| crystal | theory | N-H distance (new bond in the second product) [Å] | N-H Mayer bond order (new bond in the second product) | Hirshfeld charge on the N in the second product [e] |
|---|---|---|---|---|
| vapor-phase conversion of SiH3N(CH3)2 and NH2 into SiH3N(CH2)(CH3) and NH3 by an abstraction mechanism | ωB97X-D3(BJ) | 1.01 | 1.00 | -0.33 |